First-principles data

orthorhombic Sr3SnBi3 in Pnma by r2SCAN+rVV10 -> states at the Fermi level per eV per atom of its element (Sr 4d) 0.056, states at the Fermi level per eV per atom of its element (Sn 5s) 0.15, states at the Fermi level per eV per atom of its element (Sn 5p) 0.081, states at the Fermi level per eV per atom of its element (Bi 6s) 0.008, states at the Fermi level per eV per atom of its element (Bi 6p) 0.097
monoclinic Rh3Pt in C2/m by r2SCAN -> states at the Fermi level per eV per atom of its element (Rh 4d) 1.44, states at the Fermi level per eV per atom of its element (Pt 5d) 1.04
Hf2TaGe6 in C222 by r2SCAN -> states at the Fermi level per eV per atom of its element (Hf 5d) 0.45, states at the Fermi level per eV per atom of its element (Ta 5d) 0.51, states at the Fermi level per eV per atom of its element (Ge 4s) 0.018, states at the Fermi level per eV per atom of its element (Ge 4p) 0.13
monoclinic Ti5Co2 in C2/c by r2SCAN -> states at the Fermi level per eV per atom of its element (Ti 3d) 0.47, states at the Fermi level per eV per atom of its element (Co 3d) 0.26
Ag2MgGaS4 in I-4 by r2SCAN -> states at the Fermi level per eV per atom of its element (Ag 4d) 0.78, states at the Fermi level per eV per atom of its element (Ga 4s) 0.007, states at the Fermi level per eV per atom of its element (Ga 4p) 0.033, states at the Fermi level per eV per atom of its element (S 3p) 1.06
tetragonal Sr2CuAu3Zn4 in P-4m2 by r2SCAN -> states at the Fermi level per eV per atom of its element (Sr 4d) 0.54, states at the Fermi level per eV per atom of its element (Cu 3d) 0.071, states at the Fermi level per eV per atom of its element (Au 5d) 0.058, states at the Fermi level per eV per atom of its element (Zn 3d) 0.005
tetragonal Mg5InSn4 in P4/mmm by r2SCAN -> states at the Fermi level per eV per atom of its element (In 5s) 0.13, states at the Fermi level per eV per atom of its element (In 5p) 0.42, states at the Fermi level per eV per atom of its element (Sn 5s) 0.067, states at the Fermi level per eV per atom of its element (Sn 5p) 0.51
monoclinic Au2Zn8In in C2/m by r2SCAN -> states at the Fermi level per eV per atom of its element (Au 5d) 0.048, states at the Fermi level per eV per atom of its element (Zn 3d) 0.005, states at the Fermi level per eV per atom of its element (In 5s) 0.10, states at the Fermi level per eV per atom of its element (In 5p) 0.32